First-principles data

BaMg2P2 (P-3m1), (11-20) surface, 13.2 Å film / PBE / E_vac − E_CBM: 2.63 eV